DFT results

Formula & Space group & System & Functional & Result \\
\hline
Ir-Rh-Ag compound IrRhAg$_2$ & P3m1 & - & DFT-r2SCAN & density of states within about 0.2 eV of the Fermi level 0.857 states/eV per atom; mean Fermi velocity 4.105 10⁵ m/s; shear modulus (Hill average) 66.63 GPa; Young's modulus (Hill average) 177.8 GPa; elastic constant C11 329.9 GPa; elastic constant C12 139.6 GPa \\
Ca-Zn compound CaZn$_5$ & P6/mmm & - & DFT-PBEsol & density of states within about 0.2 eV of the Fermi level 0.352 states/eV per atom; shear modulus (Hill average) 46.98 GPa; Young's modulus (Hill average) 116.0 GPa; elastic constant C11 119.8 GPa; elastic constant C12 45.38 GPa; elastic constant C13 39.25 GPa \\
hcp Re & P63/mmc & +1.2% biaxial strain in the (0001) plane & DFT-r2SCAN & density of states within about 0.2 eV of the Fermi level 0.811 states/eV per atom; mean Fermi velocity 4.832 10⁵ m/s; energy relative to the unstrained cell 9.911 meV/atom; mean in-plane stress, positive in tension 8.395 GPa \\
Zr-Mo compound ZrMo & Pm$\bar{3}$m & at the lattice parameters of TiMo & DFT-r2SCAN & density of states within about 0.2 eV of the Fermi level 1.265 states/eV per atom; mean Fermi velocity 5.596 10⁵ m/s; Drude plasma energy (mean over directions) 9.847 eV; resistivity times mean free path, ρλ (mean over directions) 3.773 10⁻¹⁶ Ω m² \\